DFT results

r²SCAN+rVV10 gives SrBa₂TeO₆ (I4/m) a volume of 15.7 Å³/atom.
r2SCAN predicts that Ti₄AlN₄ (P6₃/mmc) has a heat of formation of -1.73 eV/atom.